Q: What does r2SCAN give for CaPd2Ge2 [I4/mmm]?
A: The −ε1/ε2 at 633 nm is 0.53, the spectral reflectance at 633 nm is 57 % and the luminous transmittance in daylight (10 nm film) is 47 %.

Q: What does r2SCAN+rVV10 give for NbSb2 [C2/m, No. 12]?
A: The −ε1/ε2 at 633 nm is 0.00 and the spectral reflectance at 633 nm is 49 %.

Task: estimate the r2SCAN+D4 result for Zr2Se [P6_3/mmc, No. 194].
Answer: −ε1/ε2 at 633 nm 0.00, spectral reflectance at 633 nm 49 % and α_sol (flat surface) 52 %

Q: What does r2SCAN give for Ra2Ge [Fm-3m, No. 225]?
A: The −ε1/ε2 at 633 nm is 0.00, the spectral reflectance at 633 nm is 40 % and the luminous transmittance in daylight (10 nm film) is 31 %.

Q: What does r2SCAN+rVV10 give for Ca2AlSiI [R3m]?
A: The −ε1/ε2 at 633 nm is 0.00 and the spectral reflectance at 633 nm is 30 %.

Q: What does r2SCAN+rVV10 give for Td-WTe2?
A: The −ε1/ε2 at 633 nm is 0.00, the spectral reflectance at 633 nm is 36 %, the luminous transmittance in daylight (10 nm film) is 40 %, the reflectivity difference ΔR between polarisations at λ = 633 nm is 4 points, the average interband ε2 from 800 to 2500 nm is 10.7 and the ⟨σ_abs⟩/V over the 700–1350 nm band for a small sphere in H₂O is 3.3 μm² per μm³.

Task: estimate the r2SCAN+rVV10 result for HfZrCl2 [R3m, No. 160].
Answer: −ε1/ε2 at 633 nm 0.00 and spectral reflectance at 633 nm 31 %

Q: What does r2SCAN+rVV10 give for CdGa4Bi4S [R3m, No. 160]?
A: The −ε1/ε2 at 633 nm is 0.00, the spectral reflectance at 633 nm is 44 %, the luminous transmittance in daylight (10 nm film) is 36 % and the reflectivity difference ΔR between polarisations at λ = 633 nm is 1 points.

Q: What does r2SCAN give for Y3AlC [Pm-3m]?
A: The −ε1/ε2 at 633 nm is 0.00, the spectral reflectance at 633 nm is 43 % and the reflectivity difference ΔR between polarisations at λ = 633 nm is 0 points.

Q: What does r2SCAN give for Sn2TaMoS4 [P-6m2]?
A: The −ε1/ε2 at 633 nm is 0.00, the spectral reflectance at 633 nm is 38 % and the luminous transmittance in daylight (10 nm film) is 39 %.

Q: What does r2SCAN give for WI2F6 [C2/m, No. 12]?
A: The −ε1/ε2 at 633 nm is 0.00, the spectral reflectance at 633 nm is 22 % and the reflectivity difference ΔR between polarisations at λ = 633 nm is 44 points.

Q: What does r2SCAN give for ZrNiP8 [P-31c, No. 163]?
A: The −ε1/ε2 at 633 nm is 0.00, the spectral reflectance at 633 nm is 37 %, the luminous transmittance in daylight (10 nm film) is 31 %, the reflectivity difference ΔR between polarisations at λ = 633 nm is 3 points, the second-largest principal plasma energy ħω_p as a fraction of the largest is 0.70 and the average interband ε2 from 800 to 2500 nm is 35.8.